DFT results

[r2SCAN+rVV10] amorphous Ge7Sb25Se68 (at.%) (remark: a learned potential made the glass): specific mass = 4.87 g/cm3
[r2SCAN+rVV10] amorphous (SiO2)0.641(CaO)0.254(B2O3)0.066(Al2O3)0.039 (remark: a learned potential made the glass): gravimetric density = 2.535 g/cm3, E = 67.652 GPa, mean coordination of the cations = 4.409, mean nearest-neighbour bond distance = 1.866 Å, formation energy = -3.039 eV atom⁻¹
[r2SCAN] amorphous Ni78Hf22 (at.%) (remark: a learned potential made the glass; some cells are partly ordered): specific mass = 11.2 g/cm3
[r2SCAN+rVV10] amorphous Sb21Te18S61 (at.%) (remark: a learned potential made the glass): specific mass = 3.97 g/cm3
[r2SCAN] amorphous Zr73W27 (remark: a learned potential made the glass): specific mass = 9.07 g/cm3
[r2SCAN] amorphous Fe67Co18B8P7 (at.%) (remark: a learned potential made the glass): specific mass = 7.51 g/cm3
[r2SCAN+rVV10] amorphous Al76Si24 oxynitride with 37% N (remark: a learned potential made the glass): specific mass = 3.06 g/cm3
[r2SCAN+rVV10] amorphous TiO2–TeO2 (42 mol% TiO2, 58 mol% TeO2) (remark: a learned potential made the glass): specific mass = 4.90 g/cm3
[r2SCAN+rVV10] amorphous (Ta2O5)0.509(Nb2O5)0.246(HfO2)0.246 (remark: a learned potential made the glass): gravimetric density = 6.700 g/cm3, E = 87.247 GPa, mean coordination of the cations = 5.622, mean nearest-neighbour bond distance = 1.971 Å, formation energy = -3.047 eV atom⁻¹
[r2SCAN] amorphous Co63Ni21B16 (at.%) (remark: a learned potential made the glass): specific mass = 8.50 g/cm3
[r2SCAN+rVV10] amorphous Bi62Si25Ti13 oxide (remark: a learned potential made the glass): gravimetric density = 6.814 g/cm3, E = 59.361 GPa, mean coordination of the cations = 5.041, mean nearest-neighbour bond distance = 2.117 Å, formation energy = -2.072 eV atom⁻¹
[r2SCAN+rVV10] amorphous (ZrO2)0.691(Sc2O3)0.212(SrO)0.097 (remark: a learned potential made the glass): specific mass = 4.86 g/cm3